Computed values

Y3Co11B4(0001) (P6/mmm), terminated by 3 Co over YB2, 3 Co and YB2 and, on the other side, terminated by YCo2 over 3 Co / r2SCAN / surface energy averaged over both terminations: 2.14 J m⁻² / mean tensile surface stress averaged over in-plane directions: 0.3 N/m
Ba2LaCu2CoO7(100) (Pmmm), terminated by Ba2LaO2 over Cu2CoO5 and, on the other side, terminated by Cu2CoO5 over Ba2LaO2 / r2SCAN / surface energy averaged over both terminations: 1.30 J m⁻² / mean tensile surface stress averaged over in-plane directions: 1.6 N/m
LaMgPdGe2 (I-4m2), (103) surface, ending in Mg over Ge and, on the other side, ending in Pd over Ge / r2SCAN / surface energy averaged over both terminations: 1.02 J m⁻² / mean tensile surface stress averaged over in-plane directions: 0.6 N/m
Pr2AlGe6(11-1) (C2/m), terminated by a half-occupied layer of Ge over Al and, on the other side, terminated by a half-occupied layer of Ge over 3 Ge / r2SCAN / surface energy averaged over both terminations: 0.92 J m⁻² / mean tensile surface stress averaged over in-plane directions: 1.2 N/m
Sr2CuWO6 (I4/m), (001) surface, ending in O over 2 Sr and, on the other side, ending in CuWO4 over O / r2SCAN / surface energy averaged over both terminations: 1.21 J m⁻² / energy of occupied surface states above the valence band maximum: 0.63 eV / mean tensile surface stress averaged over in-plane directions: 1.4 N/m
Ag3CrF7(110) (Cm), terminated by AgF over F, Ag and F and, on the other side, terminated by F over Ag / r2SCAN / surface energy averaged over both terminations: 0.43 J m⁻² / mean tensile surface stress averaged over in-plane directions: 0.2 N/m
Sr3Ir4In4 (I-43m), (100) surface, ending in half a plane of Sr over 2 Ir / r2SCAN / surface energy averaged over both terminations: 1.19 J m⁻² / mean tensile surface stress averaged over in-plane directions: 0.3 N/m
LuFe2Si2 (I4/mmm), (101) surface, ending in Lu over Fe and, on the other side, ending in Fe over Si / r2SCAN / surface energy averaged over both terminations: 2.06 J m⁻² / mean tensile surface stress averaged over in-plane directions: -0.3 N/m
Ta3AlC(001) (Cmcm), terminated by TaAl over Ta and, on the other side, terminated by Ta over C / r2SCAN / surface energy averaged over both terminations: 2.56 J m⁻² / mean tensile surface stress averaged over in-plane directions: 4.1 N/m
Y2FeGaC (P4/mmm), (110) surface, ending in 2 Y over FeGaC and, on the other side, ending in FeGaC over 2 Y / r2SCAN / surface energy averaged over both terminations: 1.82 J m⁻² / mean tensile surface stress averaged over in-plane directions: 0.7 N/m
YMn3Al4O12(110) (Im-3), terminated by 2 O over O / r2SCAN+U / surface energy averaged over both terminations: 1.66 J m⁻² / energy of occupied surface states above the valence band maximum: 0.69 eV / unoccupied surface-state depth (Ec − Ess): 1.06 eV / mean tensile surface stress averaged over in-plane directions: 3.2 N/m
MgHf2Zn3 (P4/mmm), (100) surface, ending in MgHf2 over 3 Zn and, on the other side, ending in 3 Zn over MgHf2 / r2SCAN / surface energy averaged over both terminations: 1.72 J m⁻² / mean tensile surface stress averaged over in-plane directions: 1.8 N/m
WRu3(010) (Pmmn), terminated by WRu over 2 Ru and, on the other side, terminated by 2 Ru over WRu / r2SCAN / surface energy averaged over both terminations: 3.32 J m⁻² / mean tensile surface stress averaged over in-plane directions: 2.6 N/m
CaCu2Si2(001) (I4/mmm), terminated by Ca over Si and, on the other side, terminated by Si over 2 Cu / r2SCAN / surface energy averaged over both terminations: 1.58 J m⁻² / mean tensile surface stress averaged over in-plane directions: 0.2 N/m
Ti6Ir7Al16(110) (Fm-3m), terminated by Ti2Al2 over 2 Al and, on the other side, terminated by Ti2Ir3Al8 over Ti2Al2 / r2SCAN / surface energy averaged over both terminations: 1.95 J m⁻² / mean tensile surface stress averaged over in-plane directions: 2.1 N/m
Ta3S5(01-1) (P1), terminated by a half-occupied layer of Ta over 5 S / r2SCAN / surface energy averaged over both terminations: 0.72 J m⁻² / mean tensile surface stress averaged over in-plane directions: -0.6 N/m